Q: What does DFT-r2SCAN give for a Ga atom (bonded to 6 O; to 5 O without the defect; 3.92 Å from the defect) at interstitial H (charge -1; as H on metal; nearest metals Ga at 1.7 Å, Zn at 1.7 Å, Ga at 3.0 Å, In at 3.3 Å and Ga at 3.4 Å) in a-InGaZnO$_4$ (remark: not checked against measurements; a learned potential made the glass; the structure isn't a minimum in HSE06; usually not the lowest form at this charge; without the cell's charged background, about 0.2 eV higher per unit of positive charge; with the core hole its sign may differ)?
A: The Ga 1s binding energy shift without final-state effects, relative to the Ga average in the defect-free film is 0.01 eV and the initial-state contribution to the Ga 1s binding energy shift, referenced to the same atom with no defect present is -0.31 eV.

Task: estimate the DFT-r2SCAN result for a Ga atom (with a share of the trapped electrons; neighbours O at 1.88, 1.91 and 2.01 Å; nearest metal Ga at 2.64 Å; 1.57 Å from the defect) at an O vacancy (charge 0; the missing O was bonded to 3 Ga; nearest metals Ga at 1.6 Å, Ga at 1.6 Å, Ga at 2.3 Å, Ga at 3.3 Å and Ga at 3.7 Å) in amorphous Ga-Zn oxide (Ga:Zn = 5:1) (remark: not checked against measurements; a learned potential made the glass; with the core hole its sign may differ).
Answer: Ga 1s binding energy shift without final-state effects, relative to the Ga average in the defect-free film 0.09 eV and initial-state contribution to the Ga 1s binding energy shift, referenced to the same atom with no defect present 0.13 eV